Computed values

| Compound | Method | Remark | log10 k∞ (s⁻¹), upper bound, 200 °C | log10 k∞ (s⁻¹), upper bound, 300 °C | log10 k∞ (s⁻¹), upper bound, 400 °C |
|---|---|---|---|---|---|
| gas-phase reaction TaF4(NCO) → TaF4 + NCO | a collision-limit estimate on CCSD(T)//PBE0-D3(BJ) | not checked against measurements | -29.8 | -21.3 | -15.3 |